low-density a-InGaZnO₄ (ρ = 5.24 g/cm³), In atom (bonded to 4 O; to 5 O without the defect; 2.44 Å from the defect) at an O vacancy holding two H (charge 0; as two H on metals; the missing O was bonded to 2 In and 1 Ga; nearest metals Ga at 1.8 Å, In at 2.3 Å, In at 2.4 Å, Ga at 3.2 Å and Ga at 3.4 Å) by DFT (r2SCAN) (remark: such values missed their lab check, which had only other elements; a learned potential made the glass) => nuclear quadrupole interaction constant C_Q(¹¹⁵In) 324 MHz, asymmetry parameter of the nuclear quadrupole interaction 0.09